PBEsol ΔSCF on r2SCAN+rVV10 geometries run on hydroxylated monoclinic HfO2(-111), with 2.3 terminal OH and 2.3 bridging OH per nm², O atom (in C12H27HfO3; bonded to C and Hf, and to Hf of the surface; one of 2 alike) of the adsorbed product of the step O-H* + Hf(OtBu)4 → O-Hf(OtBu)3* + tBuOH, coverage 0.76 per nm² (remark: not checked against measurements; the product may have lower forms) finished: core-level O 1s binding-energy shift (relative to O bonded to C and Hf in gaseous Hf(OtBu)4) = 0.23 eV
self-consistent HSE06 on r2SCAN+rVV10 geometries run on w-ZnO(0001) capacitor (Pd(111) electrodes, shorted, V = 0), 8 cation planes thick, fcc Pd strained to fit the film, abrupt single-domain model (remark: the same calculation in HSE06 missed its lab check; sensitive to spin; a band edge is near the Fermi level in r2SCAN+rVV10, so carriers may spill into the film; a hybrid is unreliable in the metal) finished: electron barrier height for polarization directed away from the interface = 0.75 eV, Schottky barrier for electrons Φ_Bn (P toward the contact) = 0.99 eV, hole Schottky barrier height with polarization pointing away from the interface = 1.80 eV, Schottky barrier for holes Φ_Bp (P toward the contact) = 1.56 eV
optB88-vdW//r2SCAN+rVV10 run on bare (0001) face of ruthenium, (1,3-cyclohexadiene)(p-cymene)ruthenium adsorbed on a full inhibitor layer of butanethiol (bound by BuSH → C4H9S* + ½ H2; 5.7 per nm²), 1.57 nm² cell (remark: not checked against measurements) finished: molecular adsorption energy (negative if bound) = -0.89 eV
HSE06 on r2SCAN geometries run on amorphous In-Ga-Zn oxide (In:Ga:Zn = 2:1:2), O atom (bonded to 2 In, 1 Ga and 1 Zn; 3.31 Å from the defect) at an O vacancy (charge 0; the missing O was bonded to 1 In and 2 Ga; nearest metals Ga at 1.6 Å, Ga at 1.6 Å, In at 2.7 Å, Ga at 3.2 Å and Zn at 3.3 Å) (remark: such values missed their lab check; a learned potential made the glass) finished: C_Q (e²qQ/h) of ¹⁷O = -2.98 MHz
HSE06 hybrid DFT run on zinc-blende ZnSe (F-43m), Ru on Zn's site finished: r_min(Ru–Se), charge state q = -1 = 2.50 angstrom, displacement of Ru from the lattice site in charge state -1 = 0.00 angstrom
r2SCAN meta-GGA run on InGaZnO4 (P2/m), Sn on Ga's site next to interstitial O, Ga and Zn ordered in rows, charge -1, Cs symmetry, local vibrational mode: the 2nd highest of 2 found about its light atoms, mainly a stretch of Sn-O (remark: its lab check passed, but had no case like this; further local modes may be missing) finished: ν_harm = 741 cm^-1, harmonic frequency ω with the defect oxygen atom labeled as ¹⁸O instead of ¹⁶O = 724 cm^-1
r2SCAN meta-GGA run on antimony interstitial in methylated silica glass (SiCOH) with two methyls per three silicon atoms, charge -1, Fermi level at mid-gap, mean over cells' lowest sites (remark: not checked against measurements; the glass is a bond-switching model) finished: dissolution energy relative to bulk Sb = 3.64 eV, solution energy relative to a free Sb atom = 1.10 eV
ωB97M-V//ωB97X-D3(BJ) run on dissociation of SiF2(OH) into SiF(OH) and F in the gas phase (remark: not checked against measurements) finished: bond dissociation energy D_0 = 4.30 eV
r2SCAN+rVV10//rev-vdW-DF2 run on elementary step COOH* → CO2* + H* on the Si-terminated (011) surface of PtSi (axes b < a < c) (remark: the same calculation in rev-vdW-DF2 missed its lab check) finished: E_TS − E_IS, with the adsorbed reactant as initial state = 0.69 eV
HSE06 hybrid DFT run on alpha-quartz SiO2 (P3221), Pt on Si's site, in its lowest form at each charge (remark: the supercell may bias an open shell's anisotropy; not checked against measurements) finished: biaxial strain coefficient of the formation energy, (001) plane, tensile strain positive, charge state q = 0 = -53 meV/%, strain derivative of the defect formation energy for uniaxial stress along [100] (tensile strain positive), charge state 0, minimum over defect orientations = -47 meV/%, maximum ∂E_form/∂ε over orientations, uniaxial tension along [100] with lateral relaxation, charge state 0 = 13 meV/%
rev-vdW-DF2 run on single silicon solute atom on a substitutional site 1.4 Å below the (100) surface of molybdenum finished: z(Si) − z(top atoms of clean surface) = -1.59 angstrom, off-centre displacement of the silicon atom = 0.25 angstrom, shortest Si–Mo distance = 2.46 angstrom, q_Bader(Si) = -0.29 e, maximum host-atom displacement = 0.50 angstrom
DFT-LDA run on antipolar orthorhombic (Pbca) Hf0.5Zr0.5O2 with Gd on 6.25% of the cation sites and compensating vacancies on 1.56% of the O sites, clamped to the polar phase's (001) plane at -1% biaxial strain, in its own lowest orientation, one quasi-random Hf15Zr15Gd2O63 cell (remark: not checked against measurements) finished: relative energy (polar Pca2_1 film = 0) = -15.6 meV per formula unit
scalar-relativistic r2SCAN run on isolated neutral Si–Sn atom pair, lowest electronic state found, the interaction energy over the bare nuclei's repulsion (remark: not checked against measurements; the basis may hold a barely bound electron too tightly) finished: screening function χ at an internuclear separation of 0.45 Å = 0.0791
r2SCAN meta-GGA run on orthorhombic Pca2_1 Hf0.5Zr0.5O2 with Al and Sc on 6.25% and 6.25% of the cation sites and compensating V_O on 3.12% of the O sites, stress-free, one quasi-random Hf14Zr14Al2Sc2O62 cell, uniform polarization reversal with oxygen crossing the cation planes, through Pbcm (remark: the same calculation in r2SCAN+rVV10 missed its lab check; a more distorted form of the stress-free polar phase is lower; real films switch at far lower fields) finished: intrinsic coercive field from the maximum slope of the switching path, forward = 15.8 MV/cm, intrinsic switching field from the maximum slope of the energy path, backward = 15.5 MV/cm
ωB97M-V/SMD//B3LYP-D4 run on Si(CH3)2(OH)–OH + F⁻(aq) (Si–O cleavage, low-k OSG cluster model), 3 further explicit waters, etchant at 1 mol/L, associative path (remark: this method missed its lab check) finished: gas-phase ΔE_el part of the activation Gibbs energy at 25 °C = -53.7 kJ/mol, solvation contribution to the Gibbs free energy of activation (implicit solvent, 25 °C) = 81.4 kJ/mol, zero-point vibrational energy (ZPVE) contribution to the Gibbs energy of activation at 25 °C = 8.7 kJ/mol, thermal enthalpy component of the free energy barrier at 25 °C = -5.2 kJ/mol, −TΔS contribution to ΔG‡ at 25 °C = 64.8 kJ/mol
harmonic transition-state theory on RPBE//rev-vdW-DF2 run on splitting of chemisorbed SiCl2F2 into adsorbed SiClF2 and a chlorine adatom on Si-terminated WSi2(112) with the tetragonal structure (remark: the saddle is mainly another motion than the bond's breaking) finished: log10 of the reverse reaction rate per site in s⁻¹ at unit coverages and 300 °C = -4.9, log10 of the reactive sticking probability at 300 °C = -11.7
r2SCAN meta-GGA run on B2 AlIr (Pm-3m, cubic), r2SCAN structure finished: ⟨v_F⟩ = 9.29 ×10⁵ m/s
r2SCAN+rVV10 run on amorphous WO3 with 4.1 OH/nm² (model of the native oxide on W), reaction [C5H13O2Si]* + Ru(tmm)(CO)3 → [C5H13O2Si]Ru(tmm)(CO)2* + CO (Ru(tmm)(CO)3 = tricarbonyl(trimethylenemethane)ruthenium) at a full inhibitor layer of trimethoxy(propyl)silane (bound by Si(nPr)(OMe)3 + H* → SiC5H13O2* + CH4O; 2.0 per nm²), less one molecule per cell,, 1.46 nm² cell (remark: not checked against measurements; an unconfirmed saddle; one patch of a glass that a learned potential made) finished: energy of the transition state with respect to the separated reactants = 1.21 eV, activation energy E_a referenced to the adsorbed state = 2.04 eV
r2SCAN+rVV10 run on wurtzite ZnO with Cd on 16.7% of the cation sites, stress-free, one quasi-random Zn40Cd8O48 cell, lowest unconstrained path found for polarization reversal in 48 formula units (remark: not checked against measurements) finished: polarization reversal barrier = 59.4 meV per formula unit
ωB97X-D3(BJ) run on bimolecular gas-phase exchange AlH(CH3)2 + SiH2Cl2 → Al(CH3)2Cl + SiH3Cl finished: activation entropy at 298 K and 1 bar relative to the separated reactants on the singlet surface = -172.6 J/(mol K), change in zero-point energy on going from the free reactants to the singlet transition state = 9.4 kJ/mol
ωB97M-V/C-PCM//B3LYP-D4 run on aqueous cleavage of the Si-Cl bond of Si(OSiH3)2(OH)-Cl (a cluster model of SiO2 with leftover Cl) by F⁻, 3 further explicit waters, etchant at 1 mol/L, associative path (remark: this method missed its lab check) finished: Gibbs energy of activation at 25 °C taken as the largest increase from the reactants or any preceding minimum = 19.3 kJ/mol, log10(k_Eyring/s⁻¹) per bond at 25 °C with 1 mol/L etchant = 9.4
B2GP-PLYP-D3(BJ)//ωB97X-D3(BJ) run on gaseous IrO2(OH), name: hydroxodioxoiridium finished: relative electronic energy of the triplet (singlet = 0) = 1.01 eV
HSE06 on r2SCAN geometries run on amorphous ternary oxide containing gallium and zinc in a mole ratio of 5 to 1, Ga atom (bonded to 4 O; 3.20 Å from the defect) at an O vacancy holding two H (charge 0; as two H on metals; the missing O was bonded to 2 Ga and 2 Zn; nearest metals Zn at 1.8 Å, Ga at 2.0 Å, Ga at 2.1 Å, Zn at 2.3 Å and Ga at 3.3 Å) (remark: such values missed their lab check; a learned potential made the glass) finished: C_Q(⁷¹Ga) = 14.6 MHz
ωB97M-V//r2SCAN+rVV10 run on GaF3(01-12) at its sixfold site, reaction Ga* + 3 F* + 2 Al(CH3)3(g) → Ga vacancy + GaF(CH3)2(g) + 2 AlF(CH3)2(g) at a top Ga atom (originally bonded to 6 F), 2.01 nm² cell (remark: r2SCAN+rVV10 missed its lab check on which materials etch) finished: overall energy of reaction per atom etched = 1.64 eV